First-principles data

Calculations on a W atom (in F3W; bonded to 3 F, and to 2 W of the surface) of the adsorbed product of the step WF4* → WF3* + F* (earlier: WF6 dissociates at its bond to F, then the fragment gives F to the face) on bare W(110) slab (at a coverage of 0.88/nm²) with r2SCAN ΔSCF on r2SCAN+rVV10 geometries (remark: not checked against measurements; the product may have lower forms; less sure for a transition metal in a compound) yield a core-level W 4f7/2 binding-energy shift (relative to W bonded to 6 F in gaseous WF6, after adding the adsorbate-free surface's work function) of -8.99 eV, an initial-state part of the W 4f7/2 shift (relative to W bonded to 6 F in gaseous WF6, after adding the adsorbate-free surface's work function) of -4.62 eV and a final-state (screening) part of the W 4f7/2 shift (relative to W bonded to 6 F in gaseous WF6, after adding the adsorbate-free surface's work function) of -4.37 eV.